HSE06 (33% exact exchange in cubic BN) defect energies in mass action gives BAs, doped with 10^19.2 cm⁻³ Be, grown at 825 °C with anion share 1 and 10^−3.5 bar of hydrogen, annealed at 575 °C (remark: an upper limit) a log₁₀ of the concentration of compensating charges in cm⁻³ of 12. HSE (33% exact exchange) defect energies in mass action gives ZnTe:Cu ([Cu] = 10^16.7 cm⁻³, growth temperature 900 °C, anion share 0.75) (remark: an upper limit) a log₁₀ of the concentration of compensating charges in cm⁻³ of 12. HSE06 defect energies in mass action gives aluminum-doped 4H-SiC with a doping concentration of 10^18 cm⁻³, grown at 1400 °C and anion share 1 (remark: an upper limit) a log₁₀ of the concentration of compensating charges in cm⁻³ of 12. Our DFT code (r2SCAN) predicts that a cubic AlN crystal with 10^15 magnesium atoms per cubic centimeter, grown at 1100 °C and anion share 0.8 in a hydrogen ambient of 10^−1 bar and subsequently heat-treated at 1100 °C (remark: hydrogen from H2 or its compound with the anion, whichever gives it the lower chemical potential; an upper limit) has a log₁₀ of the concentration of compensating charges in cm⁻³ of 12. Our DFT code (r2SCAN) predicts that Ge, doped with 10^20.2 cm⁻³ Al, grown at 580 °C (remark: an upper limit) has a log₁₀ of the concentration of compensating charges in cm⁻³ of 12. HSE (33% exact exchange) defect energies in mass action predicts that ZnTe:P,S ([P] = 10^17.5 cm⁻³, [S] = 10^17.5 cm⁻³) grown at 500 °C with anion share 0.5 (remark: an upper limit) has a log₁₀ of the concentration of compensating charges in cm⁻³ of 12. Our DFT code (r2SCAN) gives WS$_{2}$:Nb ([Nb] = 10^20 cm⁻³, growth temperature 900 °C, anion share 0.7) (remark: an upper limit) a log₁₀ of the concentration of compensating charges in cm⁻³ of 12. VASP (PBEsol with hybrid band edges) gives WSe$_{2}$:Nb ([Nb] = 10^20.64 cm⁻³, growth temperature 1100 °C, anion share 0.7) (remark: an upper limit) a log₁₀ of the concentration of compensating charges in cm⁻³ of 12. VASP (PBEsol) gives aluminum-doped GeO$_{2}$ with a dopant concentration of 10^15.2 cm⁻³, annealed at 750 °C after growth at 950 °C, an anion share of 1 and a hydrogen partial pressure of 10^−1 bar (remark: hydrogen from H2 or its compound with the anion, whichever gives it the lower chemical potential; an upper limit) a log₁₀ of the concentration of compensating charges in cm⁻³ of 12. HSE (25% exact exchange in Si, 33% in Ge) defect energies with mass action predicts that Ge:Ga ([Ga] = 10^20.22 cm⁻³) grown at 800 °C (remark: an upper limit) has a log₁₀ of the concentration of compensating charges in cm⁻³ of 12. VASP (PBEsol with hybrid band edges) predicts that 300 °C-grown SnSe + 30% SnS alloy (anion share 1, Na dopant at 10^18.57 atoms/cm³) (remark: an upper limit) has a log₁₀ of the concentration of compensating charges in cm⁻³ of 12. HSE (25% exact exchange in Si, 33% in Ge) defect energies with mass action gives Si:B ([B] = 10^20.16 cm⁻³) grown at 1200 °C (remark: an upper limit) a log₁₀ of the concentration of compensating charges in cm⁻³ of 12. Our DFT code (r2SCAN) predicts that GaAs with 5% GaP, doped with 10^16 cm⁻³ Zn, grown at 700 °C with anion share 0.2 and 10^−2 bar of hydrogen, annealed at 500 °C (remark: an upper limit) has a log₁₀ of the concentration of compensating charges in cm⁻³ of 12. Our DFT code (r2SCAN) gives MoS$_{2}$ incorporating 30% WS$_{2}$ and 10^20.7 tantalum atoms per cm³, grown at 1100 °C with anion share 1 under a hydrogen pressure of 10^−4 bar and subsequently heat-treated at 675 °C (remark: hydrogen from H2 or its compound with the anion, whichever gives it the lower chemical potential; an upper limit) a log₁₀ of the concentration of compensating charges in cm⁻³ of 12. HSE06 defect energies with mass action gives 900 °C-grown WS$_{2}$ + 5% MoS$_{2}$ alloy (anion share 0.7, Nb dopant at 10^20.25 atoms/cm³) (remark: an upper limit) a log₁₀ of the concentration of compensating charges in cm⁻³ of 12. Our DFT code (r2SCAN) predicts that SnO:Li ([Li] = 10^17 cm⁻³, growth temperature 400 °C, anion share 1) (remark: an upper limit) has a log₁₀ of the concentration of compensating charges in cm⁻³ of 12.